IrSn2 (space group Fm-3m), (111) surface plane, 3.7 Å slab; LDA (remark: doubtful: it includes the strain energy of another functional's geometry); surface energy γ 0.97 J/m²
GaAlP2 (space group R3m), (11-20) surface plane, 7.7 Å slab; PBE (remark: doubtful: it includes the strain energy of another functional's geometry); surface energy γ 0.85 J/m²
Cd2ZnSeTe2 (space group Imm2), (010) surface plane, 4.4 Å slab; LDA (remark: doubtful: it includes the strain energy of another functional's geometry); surface energy γ 0.34 J/m²
chalcopyrite AgGaS2 (space group I-42d), (110) surface, 8.2 Å film; PBEsol (remark: doubtful: it includes the strain energy of another functional's geometry); surface energy γ 0.43 J/m²
chalcopyrite silver indium selenide (space group I-42d), (110) surface plane, 4.3 Å slab; PET-OMat-S (machine-learned potential); surface energy γ 0.22 J/m²
germanium triphosphide (GeP3) (space group R-3m), (10-11) surface plane, 15.4 Å slab; PBE (remark: doubtful: it includes the strain energy of another functional's geometry); surface energy γ 0.52 J/m²
Ga3AsSb2 (space group I-4m2), (100) surface plane, 4.2 Å slab; PBEsol; surface energy γ 0.49 J/m²
HfZrO4 (space group Pmmn), (100) surface, 7.1 Å film; PBE (remark: doubtful: it includes the strain energy of another functional's geometry); surface energy γ 0.93 J/m²